[BLYP] beta-zirconium monosilicide (100) [Cmcm], thickness t = 11.2 Å: average DOS within approximately ±0.2 eV of the Fermi level = 0.686 states/eV per atom
[PBEsol] Cd1 Hg1 Se5 Zn3 (100) [Imm2], thickness t = 6.2 Å: computed band gap = 1.2 eV
[vdW-DF2] Ca4 Ge1 Sn1 Te6 [C2/m]: mean atomic volume = 35 Å³ per atom
[PBEsol] KCuCl2 [R-3m]: ΔEf = -1.2 eV/atom
[r2SCAN] ordered ZrSe₀.₅S₀.₅ [Pc]: ΔEf = -1.7 eV/atom
[optB88-vdW] Ga4 Sb2 Sn1 Te1 [I4̄2m], Cl atom occupying a Te lattice site, 1 out of 4: computed occupied-unoccupied gap = 0.000 eV
[HSE06] RbGeO6I [P312]: unit-cell parameter a = 5.027 angstrom, length of lattice vector c = 6.463 angstrom
[LDA] Li3 O4 Ru1 [P2/c], Cl atom occupying an O lattice site (next to 5 Li and 1 Ru), 1 out of 16: net spin magnetic moment per cell = 1.001 μ_B, highest spin magnetic moment among all atomic sites = 1.620 μ_B
[PBEsol] F1 H11 Sc4 [Cm], neutral Sc vacancy (next to 11 H), 32-atom supercell, referenced to the pure elements: ΔEf = 5.1 eV
[PBEsol0] ordered ZrS₀.₄Se₁.₆ [C2/m]: computed largest energy gap near the Fermi level = 1.673 eV, computed occupied-unoccupied gap = 1.673 eV
[PET-OMAD-S (machine-learned potential)] Ag1 Pt4 [C2/m]: ΔEf = 0.0 eV/atom
[vdW-DF-cx] Ag1 Au1 Cu2 [P4/mmm], neutral Au vacancy, 32-atom supercell, referenced to the pure elements (remark: doubtful: it includes the strain energy of another functional's geometry): ΔEf = 1.9 eV
[HSE06] Ba3 Mn3 S1 Se8 Zn3 [C2/m], two solute atoms near each other (remark: not the ground state): minimum distance between the two sulfur atoms = 3.636 angstrom
[PBEsol] Ba4 O3 S1 [Cmce]: ΔEf = -2.4 eV/atom
[SCAN] Al5 Co1 [I4/mcm]: average DOS within approximately ±0.4 eV of the Fermi level = 0.308 states/eV per atom
[HSE12s] B1 Mo4 Si1 (110) [P4/mcc], thickness t = 8.1 Å: computed band gap = 0.0 eV